Computed values

B2BaSe6Si (space group P1); HLE17 (remark: doubtful); electron effective mass m*: 1.16 m0
CsCu2Na4RbS4 (space group Cmmm); LDA; electron effective mass m*: 0.33 m0
AgAl2C2Cl8CuO2 (space group P1); LDA (remark: doubtful); electron effective mass m*: 3.57 m0
AgF6PbRb (space group P312); r2SCAN; electron effective mass m*: 0.98 m0
CuGaMgSe3 (space group Cm); r2SCAN; electron effective mass m*: 0.13 m0
IInSe (space group C2/m); rVV10 (remark: doubtful: it relaxed to a cell whose proportions differ from the given one's by over 8%); electron effective mass m*: 0.13 m0
C2CoN2S2 (space group P-1); rVV10 (remark: doubtful); electron effective mass m*: 2.01 m0
Rb2K2Ag2AsP (space group Pm); r2SCAN; electron effective mass m*: 0.42 m0
F6InNaTl2 (space group I4/m); LDA; electron effective mass m*: 0.55 m0
InKS3 (space group Cmc21); r2SCAN; electron effective mass m*: 0.35 m0
AlGaIn2P2Sb2 (space group Pm); TM (remark: doubtful: the gap is so narrow that the bands may be inverted); electron effective mass m*: 0.07 m0
ordered ZnSe0.75Te0.25 (space group I-42m); r2SCAN; electron effective mass m*: 0.12 m0
AgBr4Cu2K (space group I222); vdW-DF3-opt2; electron effective mass m*: 0.44 m0
Fr2AgAu5S4 (space group P-1); r2SCAN; electron effective mass m*: 0.37 m0
Pb3Cd2S2Se3 (space group R3m); LDA; electron effective mass m*: 0.18 m0
LiN2V (space group I-42d); r2SCAN; electron effective mass m*: 0.63 m0